| compound | theory | remark | 0 K bond dissociation energy [eV] |
|---|---|---|---|
| reaction BOF2(g) → BOF(g) + F(g) | B2GP-PLYP-D3(BJ)//ωB97X-D3(BJ) | not checked against measurements | 3.07 |
| loss of NH2 from InF(NH2)2 to give InF(NH2) in the gas phase | r²SCAN-D4//ωB97X-D3(BJ) | not checked against measurements | 2.69 |